Compound & Case & Functional & Remark & Isotropic ⁹¹Zr hyperfine coupling a [MHz] \\
\hline
monoclinic ZrO$_{2}$ & O$_{\mathrm{i}}$-Ge$_{\mathrm{Zr}}$ complex, charge +1, spin 1/2, about C1 symmetry, nucleus: Zr with 8 O at 2.07 to 2.83 Å, 2.21 Å from the atom with the most spin & r²SCAN on HSE06 geometries & the isotropic part is numerically unsure by about 3 MHz; the isotropic part lacks core polarization; in a test radical the isotropic part was over 25% off the all-electron value & -0.28 \\